Simulation summary

Task: estimate the r2SCAN result for the Al-Li pair (Al(Zn)–Li(Zn)) in sphalerite ZnSe (Cs geometry, charge q = 0).
Answer: mean distance from Li to 4 Se neighbours (for the defect's Li, 64-site cell, one k-point) 2.478 Å, mean distance from Al to 4 Se neighbours (for the defect's Al, 64-site cell, one k-point) 2.409 Å and net spin moment 0 μB